Calculated properties

- Ba₃TiO₅ in P4/ncc, No. 130, point defect K_Ba: the study of a defect (r²SCAN, against HSE06's band edges, with one trapped carrier's self-interaction removed) defect formation energy E_f (E_F at midgap, most favorable chemical potentials) -0.78 eV